Calculated properties

PET-MAD-S 1.6+D3(BJ) (machine-learned potential) predicts that trigonal ordered Na0.75Li0.25S (P-3m1, No. 164) (under biaxial strain of +2.4% in the (0001) plane) has an E_strained − E_unstrained of 6.070 meV per atom and a half-trace of the in-plane stress tensor (compression negative) of 1.941 GPa.

PBE+D3 predicts that InGaAlN3 (Cm) (remark: doubtful) has a hole effective mass (harmonic mean over directions) of 0.470 m_e.